With HSE, we obtain for Bi(Hg) in Hg1 Se2 Zn1 [I-42d, no. 122] (1 in 10) a calculated largest spacing between adjacent energy levels near the Fermi level of 1.193 eV and a calculated HOMO-LUMO gap of 0.000 eV.

With optB86b-vdW, we obtain for neutral V(Si) (site 4 of 5) in Co2 Hf1 Ni1 Si5 [P3m1, no. 156] (36-atom cell) a D(E) averaged from about 0.4 eV below to about 0.4 eV above EF of 0.359 states/eV per atom.